Calculated properties

r²SCAN run on rhombohedral CoPdCu3Zn3 (R3m, no. 160) finished: shear modulus = 37 GPa, tensile modulus = 102 GPa
r²SCAN run on CeTiGe2 (P21/m) finished: magnetic moment = 0.03 μ_B/atom